Calculated properties

crystal  case  theory  remark  O 1s BE shift (initial state only) vs. mean O BE of the defect-free film [eV]  defect-induced initial-state shift in the O 1s binding energy of the same atom [eV]
amorphous indium gallium oxide with an atomic In:Ga ratio of 1:1  O atom (bonded to 1 In and 2 Ga; to 2 In and 2 Ga without the defect; 1.93 Å from the defect) at an O vacancy (charge +2; the missing O was bonded to 3 In and 1 Ga; nearest metals In at 2.4 Å, In at 2.4 Å, Ga at 2.5 Å, In at 2.6 Å and Ga at 3.1 Å)  r²SCAN  not checked against measurements; a learned potential made the glass; includes a lasting rearrangement of the glass; without the cell's charged background, about 0.2 eV higher per unit of positive charge; with the core hole its sign may differ  0.39  -0.03
amorphous In2O3  O atom (bonded to 4 In; 3.68 Å from the defect) at interstitial H (charge -1; as a hydroxyl; nearest metals In at 2.5 Å, In at 2.6 Å, In at 2.8 Å, In at 2.9 Å and In at 3.3 Å)  r²SCAN  not checked against measurements; a learned potential made the glass; it may ionize in a larger cell; metals trap two of the electrons, and in HSE06 such forms are almost never as stable as charge +1; without the cell's charged background, about 0.2 eV higher per unit of positive charge; with the core hole its sign may differ  0.19  -0.15
amorphous indium gallium oxide with an atomic In:Ga ratio of 3:1  O atom (bonded to 4 In; 1.87 Å from the defect) at interstitial H (charge +1; as a hydroxyl; nearest metals In at 2.6 Å, Ga at 2.6 Å, Ga at 2.7 Å, In at 2.9 Å and In at 2.9 Å)  r²SCAN  not checked against measurements; a learned potential made the glass; without the cell's charged background, about 0.2 eV higher per unit of positive charge; with the core hole its sign may differ  -0.07  0.32
amorphous gallium zinc oxide with an atomic Ga:Zn ratio of 1:5  O atom (bonded to 1 Ga and 3 Zn; 3.29 Å from the defect) at an O vacancy (charge +2; the missing O was bonded to 1 Ga and 2 Zn; nearest metals Zn at 2.0 Å, Zn at 2.7 Å, Ga at 2.7 Å, Zn at 2.8 Å and Zn at 3.0 Å)  r²SCAN  not checked against measurements; a learned potential made the glass; includes a lasting rearrangement of the glass; without the cell's charged background, about 0.2 eV higher per unit of positive charge; with the core hole its sign may differ  0.83  0.34
amorphous gallium zinc oxide with an atomic Ga:Zn ratio of 5:1  O atom (bonded to 4 Ga; to 3 Ga without the defect; 3.07 Å from the defect) at an O vacancy (charge 0; the missing O was bonded to 3 Ga and 1 Zn; nearest metals Ga at 1.6 Å, Ga at 1.8 Å, Ga at 2.1 Å, Zn at 2.7 Å and Ga at 3.5 Å)  r²SCAN  not checked against measurements; a learned potential made the glass; with the core hole its sign may differ  -0.34  0.00
amorphous gallium zinc oxide with an atomic Ga:Zn ratio of 1:1  O atom (bonded to 1 Ga and 2 Zn; 3.37 Å from the defect) at an O vacancy holding one H (charge +1; as H on metal; the missing O was bonded to 2 Ga and 1 Zn; nearest metals Ga at 1.8 Å, Zn at 2.0 Å, Ga at 2.8 Å, Ga at 3.5 Å and Ga at 3.6 Å)  r²SCAN  not checked against measurements; a learned potential made the glass; without the cell's charged background, about 0.2 eV higher per unit of positive charge; with the core hole its sign may differ  0.00  0.06
amorphous mixed oxide of indium, gallium and zinc in the atomic proportions 2:3:1  O atom (bonded to 1 In and 2 Ga; 3.37 Å from the defect) at interstitial H (charge -1; as H on metal; nearest metals Ga at 1.9 Å, In at 1.9 Å, Ga at 3.0 Å, Ga at 3.2 Å and Ga at 3.3 Å)  r²SCAN  not checked against measurements; a learned potential made the glass; usually not the lowest form at this charge; without the cell's charged background, about 0.2 eV higher per unit of positive charge; with the core hole its sign may differ  0.49  -0.01
amorphous indium zinc oxide with an atomic In:Zn ratio of 1:2  O atom (bonded to 2 In and 2 Zn; 2.76 Å from the defect) at interstitial H (charge +1; as a hydroxyl; nearest metals Zn at 2.2 Å, In at 2.5 Å, In at 2.7 Å, Zn at 2.8 Å and Zn at 2.9 Å)  r²SCAN  not checked against measurements; a learned potential made the glass; without the cell's charged background, about 0.2 eV higher per unit of positive charge; with the core hole its sign may differ  0.21  -0.06
amorphous mixed oxide of indium, gallium and zinc in the atomic proportions 2:1:1  O atom (bonded to 3 In; 2.99 Å from the defect) at an O vacancy holding two H (charge 0; as two H on metals; the missing O was bonded to 3 In; nearest metals In at 1.9 Å, In at 2.1 Å, In at 2.3 Å, In at 3.1 Å and Ga at 3.4 Å)  r²SCAN  not checked against measurements; a learned potential made the glass; with the core hole its sign may differ  0.35  0.27
a-InGaZnO4 obtained at a quenching rate of 270 K ps⁻¹  O atom (bonded to 2 In and 1 Ga; 3.46 Å from the defect) at an O vacancy with one H 3.5 Å away (charge -1; as H on metal; the missing O was bonded to 1 In and 3 Zn; the metals nearest to the vacant site are In at 1.6 Å, In at 1.8 Å, Zn at 2.0 Å, Zn at 3.6 Å and In at 3.9 Å)  r²SCAN  not checked against measurements; a learned potential made the glass; metals trap two of the electrons, and in HSE06 such forms are almost never as stable as charge +1; includes a lasting rearrangement of the glass; without the cell's charged background, about 0.2 eV higher per unit of positive charge; with the core hole its sign may differ  0.15  0.01
amorphous mixed oxide of indium, gallium and zinc in the atomic proportions 3:1:2  O atom (bonded to 1 In, 1 Ga and 2 Zn; 2.70 Å from the defect) at interstitial H (charge -1; as a hydroxyl; nearest metals Ga at 2.3 Å, Zn at 2.5 Å, In at 2.6 Å, In at 2.8 Å and Zn at 2.8 Å)  r²SCAN  not checked against measurements; a learned potential made the glass; it may ionize in a larger cell; metals trap two of the electrons, and in HSE06 such forms are almost never as stable as charge +1; without the cell's charged background, about 0.2 eV higher per unit of positive charge; with the core hole its sign may differ  0.58  -0.01
amorphous indium gallium oxide with an atomic In:Ga ratio of 2:1  O atom (bonded to 1 In and 2 Ga; 3.67 Å from the defect) at interstitial H (charge -1; as H on metal; nearest metals In at 1.9 Å, In at 2.3 Å, Ga at 3.0 Å, Ga at 3.1 Å and In at 3.2 Å)  r²SCAN  not checked against measurements; a learned potential made the glass; usually not the lowest form at this charge; without the cell's charged background, about 0.2 eV higher per unit of positive charge; with the core hole its sign may differ  -0.13  -0.06
amorphous In-Ga-Zn oxide (In:Ga:Zn = 1:1:2)  O atom (bonded to 2 In and 2 Zn; 3.26 Å from the defect) at an O vacancy (charge 0; the missing O was bonded to 2 In and 1 Ga; nearest metals Ga at 1.5 Å, In at 1.7 Å, In at 2.2 Å, Ga at 3.3 Å and Ga at 3.5 Å)  r²SCAN  not checked against measurements; a learned potential made the glass; with the core hole its sign may differ  0.01  0.19
amorphous In-Ga oxide (In:Ga = 1:5)  O atom (neighbours Ga at 1.82 Å (which has 4 O), Ga at 1.89 Å (4 O), Ga at 2.12 Å (5 O); 2.59 Å from the defect) at an O vacancy (charge 0; the missing O was bonded to 3 Ga; nearest metals Ga at 1.4 Å, Ga at 1.7 Å, Ga at 2.1 Å, Ga at 3.1 Å and Ga at 3.6 Å)  r²SCAN  not checked against measurements; a learned potential made the glass; with the core hole its sign may differ  -0.19  0.36
amorphous gallium zinc oxide with an atomic Ga:Zn ratio of 2:1  O atom (bonded to 3 Ga; 3.88 Å from the defect) at an O vacancy holding two H (charge +2; as one H on metal and a hydroxyl; the missing O was bonded to 2 Ga and 1 Zn; nearest metals Ga at 1.7 Å, Zn at 2.0 Å, Ga at 2.5 Å, Zn at 2.9 Å and Ga at 3.1 Å)  r²SCAN  not checked against measurements; a learned potential made the glass; includes a lasting rearrangement of the glass; without the cell's charged background, about 0.2 eV higher per unit of positive charge; with the core hole its sign may differ  0.02  0.01
amorphous indium zinc oxide with an atomic In:Zn ratio of 2:1  O atom (bonded to 2 In and 2 Zn; 3.09 Å from the defect) at interstitial H (charge -1; as H on metal; nearest metals In at 2.0 Å, In at 2.1 Å, In at 2.8 Å, In at 3.0 Å and Zn at 3.0 Å)  r²SCAN  not checked against measurements; a learned potential made the glass; usually not the lowest form at this charge; includes a lasting rearrangement of the glass; without the cell's charged background, about 0.2 eV higher per unit of positive charge; with the core hole its sign may differ  0.29  0.14
amorphous mixed oxide of indium, gallium and zinc in the atomic proportions 1:3:6  O atom (bonded to 2 Ga and 1 Zn; 2.90 Å from the defect) at an O vacancy holding two H (charge +2; as one H on metal and a hydroxyl; the missing O was bonded to 2 Ga and 1 Zn; nearest metals Ga at 1.8 Å, Ga at 1.9 Å, Zn at 2.6 Å, Zn at 3.2 Å and Ga at 3.4 Å)  r²SCAN  not checked against measurements; a learned potential made the glass; without the cell's charged background, about 0.2 eV higher per unit of positive charge; with the core hole its sign may differ  0.00  0.08
amorphous mixed oxide of indium, gallium and zinc in the atomic proportions 2:1:3  O atom (bonded to 1 In, 1 Ga and 1 Zn; 2.91 Å from the defect) at an O vacancy holding one H (charge +1; as H on metal; the missing O was bonded to 2 In and 1 Ga; nearest metals In at 2.1 Å, In at 2.3 Å, Ga at 2.7 Å, Zn at 3.0 Å and Ga at 3.2 Å)  r²SCAN  not checked against measurements; a learned potential made the glass; includes a lasting rearrangement of the glass; without the cell's charged background, about 0.2 eV higher per unit of positive charge; with the core hole its sign may differ  0.24  0.01
amorphous mixed oxide of indium, gallium and zinc in the atomic proportions 4:1:1  O atom (bonded to 2 In, 1 Ga and 1 Zn; 3.07 Å from the defect) at an O vacancy holding two H (charge +2; as one H on metal and a hydroxyl; the missing O was bonded to 3 In; nearest metals In at 2.1 Å, In at 2.1 Å, In at 2.2 Å, In at 3.0 Å and In at 3.5 Å)  r²SCAN  not checked against measurements; a learned potential made the glass; the structure isn't a minimum in HSE06; without the cell's charged background, about 0.2 eV higher per unit of positive charge; with the core hole its sign may differ  0.39  0.17
amorphous gallium zinc oxide with an atomic Ga:Zn ratio of 1:2  O atom (bonded to 2 Ga and 2 Zn; 3.00 Å from the defect) at an O vacancy holding one H (charge +1; as H on metal; the missing O was bonded to 4 Zn; nearest metals Zn at 1.7 Å, Zn at 1.9 Å, Zn at 2.1 Å, Zn at 2.4 Å and Zn at 3.4 Å)  r²SCAN  not checked against measurements; a learned potential made the glass; without the cell's charged background, about 0.2 eV higher per unit of positive charge; with the core hole its sign may differ  0.16  -0.04
amorphous indium zinc oxide with an atomic In:Zn ratio of 5:1  O atom (bonded to 3 In and 1 Zn; 3.84 Å from the defect) at interstitial H (charge -1; as a hydroxyl; nearest metals Zn at 2.2 Å, In at 2.3 Å, In at 2.6 Å, In at 2.8 Å and In at 3.4 Å)  r²SCAN  not checked against measurements; a learned potential made the glass; it may ionize in a larger cell; metals trap two of the electrons, and in HSE06 such forms are almost never as stable as charge +1; without the cell's charged background, about 0.2 eV higher per unit of positive charge; with the core hole its sign may differ  -0.38  -0.70
amorphous mixed oxide of indium, gallium and zinc in the atomic proportions 1:2:1  O atom (bonded to 2 Ga and 1 Zn; 2.35 Å from the defect) at an O vacancy with one H 3.3 Å away (charge -1; as H on metal; the missing O was bonded to 2 Ga and 1 Zn; the metals nearest to the vacant site are In at 1.5 Å, Ga at 1.8 Å, Zn at 2.1 Å, In at 3.2 Å and Ga at 3.3 Å)  r²SCAN  not checked against measurements; a learned potential made the glass; metals trap two of the electrons, and in HSE06 such forms are almost never as stable as charge +1; without the cell's charged background, about 0.2 eV higher per unit of positive charge; with the core hole its sign may differ  -0.01  -0.10
amorphous mixed oxide of indium, gallium and zinc in the atomic proportions 2:1:2  O atom (neighbours Ga at 1.85 Å (which has 4 O), Zn at 1.86 Å (3 O), Zn at 1.92 Å (4 O); 3.38 Å from the defect) at an O vacancy holding one H (charge +1; as H on metal; the missing O was bonded to 2 In and 1 Zn; nearest metals In at 2.1 Å, Zn at 2.5 Å, Zn at 2.6 Å, In at 2.7 Å and Zn at 3.2 Å)  r²SCAN  not checked against measurements; a learned potential made the glass; without the cell's charged background, about 0.2 eV higher per unit of positive charge; with the core hole its sign may differ  -0.31  -0.70
amorphous indium gallium oxide with an atomic In:Ga ratio of 1:2  O atom (neighbours Ga at 1.87 Å (which has 5 O), In at 2.15 Å (6 O), Ga at 2.17 Å (5 O), In at 2.23 Å (5 O); 2.48 Å from the defect) at interstitial H (charge -1; as H on metal; nearest metals In at 1.8 Å, In at 2.0 Å, Ga at 2.7 Å, Ga at 2.9 Å and Ga at 3.0 Å)  r²SCAN  not checked against measurements; a learned potential made the glass; usually not the lowest form at this charge; without the cell's charged background, about 0.2 eV higher per unit of positive charge; with the core hole its sign may differ  -0.76  -0.62
amorphous mixed oxide of indium, gallium and zinc in the atomic proportions 3:2:1  O atom (bonded to 2 In and 1 Ga; 3.62 Å from the defect) at interstitial H (charge -1; as a hydroxyl; nearest metals Ga at 2.4 Å, In at 2.7 Å, Ga at 2.8 Å, Ga at 3.0 Å and Ga at 3.0 Å)  r²SCAN  not checked against measurements; a learned potential made the glass; metals trap two of the electrons, and in HSE06 such forms are almost never as stable as charge +1; without the cell's charged background, about 0.2 eV higher per unit of positive charge; with the core hole its sign may differ  -0.79  -0.03
amorphous mixed oxide of indium, gallium and zinc in the atomic proportions 10:1:1  O atom (bonded to 3 In; 3.57 Å from the defect) at an O vacancy (charge 0; the missing O was bonded to 4 In; nearest metals In at 1.5 Å, In at 1.9 Å, In at 2.4 Å, In at 2.6 Å and In at 3.7 Å)  r²SCAN  not checked against measurements; a learned potential made the glass; includes a lasting rearrangement of the glass; with the core hole its sign may differ  -0.39  -0.19
amorphous indium zinc oxide with an atomic In:Zn ratio of 1:5  O atom (bonded to 1 In and 3 Zn; 2.40 Å from the defect) at interstitial H (charge -1; as H on metal; nearest metals Zn at 1.6 Å, Zn at 1.8 Å, Zn at 2.2 Å, Zn at 3.3 Å and Zn at 3.3 Å)  r²SCAN  not checked against measurements; a learned potential made the glass; usually not the lowest form at this charge; includes a lasting rearrangement of the glass; without the cell's charged background, about 0.2 eV higher per unit of positive charge; with the core hole its sign may differ  -0.02  -0.15
amorphous mixed oxide of indium, gallium and zinc in the atomic proportions 1:3:2  O atom (bonded to 2 In and 2 Zn; 2.92 Å from the defect) at an O vacancy (charge +2; the missing O was bonded to 1 In, 2 Ga and 1 Zn; nearest metals In at 2.0 Å, Ga at 2.3 Å, Zn at 2.4 Å, Ga at 2.4 Å and In at 2.7 Å)  r²SCAN  not checked against measurements; a learned potential made the glass; includes a lasting rearrangement of the glass; without the cell's charged background, about 0.2 eV higher per unit of positive charge; with the core hole its sign may differ  -0.09  0.43
amorphous mixed oxide of indium, gallium and zinc in the atomic proportions 1:4:1  O atom (bonded to 1 In and 2 Ga; 3.66 Å from the defect) at interstitial H (charge -1; as H on metal; nearest metals Ga at 1.6 Å, Ga at 1.8 Å, Zn at 2.8 Å, Ga at 3.1 Å and In at 3.2 Å)  r²SCAN  not checked against measurements; a learned potential made the glass; usually not the lowest form at this charge; without the cell's charged background, about 0.2 eV higher per unit of positive charge; with the core hole its sign may differ  -0.08  -0.02